Computed values

PtSn2S3Se3 (space group Cm, #8), two-dimensional (2D) nanosheet, 2-layer slab by r²SCAN+rVV10 (remark: doubtful) -> electron affinity 4.72 eV
Ga3PO7 (space group R3m) by hybrid DFT (HSE06) -> theoretical band gap 5.70 eV
rutile osmium dioxide, neutral Os vacancy defect, 24-atom host supercell by DFT (r2SCAN) -> density of states within about 0.4 eV of the Fermi level 0.565 states/eV per atom
Hf2IrPtSi2 (space group Pmc21), neutral Si vacancy (site 2 of 2), 24-atom cell, from the pure elements by DFT (PBEsol) -> defect formation energy 3.16 eV
alpha-lithium gallate (space group R-3m, #166) by DFT (PBEsol) -> static permittivity 16.0; vs measured: LiGaO2 (Pna21): static permittivity = 8.5 (for longitudinal-wave transducer element)
Al4GaInP4As2 (space group C2, #5) by SCAN -> hole mass (harmonic mean over directions) 0.286 m_e
Bi3SbTe6 (space group Cm, #8), two-dimensional (2D) nanosheet, 1L by rev-vdW-DF2 -> energy of formation -0.13 eV/atom
NiCu2Al4 (space group R3m), (11-20) surface, 4.1 Å film by EAM (force field) -> surface energy 1.36 J/m2
antifluorite sodium oxide (111), film thickness 12.8 Å by HSE06@PBE -> theoretical band gap 3.03 eV
NbVAs2Cl2 (space group P2/m, #10), Ru at the Nb position, sublattice concentration 1/4 by DFT (PBEsol) -> density of states within about 0.4 eV of the Fermi level 0.471 states/eV per atom, net spin moment of the cell 0.000 μB, largest spin moment on one atom 0.570 μB
ordered Na0.5Li0.5I3O8 (space group P-4, #81), neutral O vacancy defect (site 4 of 4), vs. pure elements, 24 atoms/cell by DFT (PBE) -> defect formation energy 1.69 eV
Pt2NbSi3 (space group Pmc21, #26), Ti at the Nb position, sublattice concentration 1/4 by optB88-vdW (remark: doubtful: it includes the strain energy of another functional's geometry) -> substitution energy 0.05 eV